Calculations on defect chalcopyrite magnesium gallium selenide with r2SCAN yield a Debye characteristic temperature from elastic data of 245.1 K.

Calculations on Nb1 Si6 W2 [C222] with PBEsol yield a Debye characteristic temperature from elastic data of 602.1 K.